Calculated properties

ΔSCF r²SCAN with transition dipole from the orbitals gives the charge-neutral OV centre in cubic (3C) SiC subjected to (+1.8, +1.8, 0)% strain an excited-state radiative lifetime of 38.1 ns.